Simulation summary

ωB97M-V/SMD//B3LYP-D4 gives the third intermediate in the aqueous cleavage of the Hf-O bond of Hf(OH)2F-OHf(OH)3 (a cluster model of HfO2) by H2O2 (keeping its O-O bond) (3 further explicit waters, etchant at 1 mol/L, a path on which the metal first binds the new group; at this point: with the bond whole and a new group other than water on the metal) a WBI(Hf–O_leaving) of 0.28, an intrinsic atomic orbital (IAO) charge on the Hf center of 1.83 e and an IAO partial charge of the leaving oxygen atom of -0.68 e.

ωB97M-V/SMD//B3LYP-D4 predicts that the third transition state in the aqueous cleavage of the Hf-O bond of Hf(OH)3-OZr(OH)3 (a cluster model of doped or mixed HfO2) by HF with H3O⁺ (3 further explicit waters, etchant at 1 mol/L, its parts already together, a path on which the metal first binds the new group; at this point: Hf-O breaks) has a WBI(Hf–O_leaving) of 0.05, an intrinsic atomic orbital (IAO) charge on the Hf center of 1.86 e and an IAO partial charge of the leaving oxygen atom of -0.81 e.

ωB97M-V/SMD//B3LYP-D4 predicts that the second transition state in the aqueous cleavage of the Hf-O bond of Hf(OH)3-OHf(OH)3 (a cluster model of HfO2) by HF2⁻ with NH4⁺ (3 further explicit waters, etchant at 1 mol/L, its parts already together, a path on which the metal first binds the new group; at this point: Hf-O breaks) has a WBI(Hf–O_leaving) of 0.05, an intrinsic atomic orbital (IAO) charge on the Hf center of 1.84 e and an IAO partial charge of the leaving oxygen atom of -0.86 e.

ωB97M-V/SMD//B3LYP-D4 predicts that the fourth transition state in the aqueous cleavage of the Hf-O bond of Hf(OH)3-OHf(OH)3 (a cluster model of HfO2) by HF2⁻ (no further explicit waters, etchant at 1 mol/L, a path on which the metal first binds the new group; at this point: Hf-O breaks) has a WBI(Hf–O_leaving) of 0.10, an intrinsic atomic orbital (IAO) charge on the Hf center of 1.81 e and an IAO partial charge of the leaving oxygen atom of -0.86 e.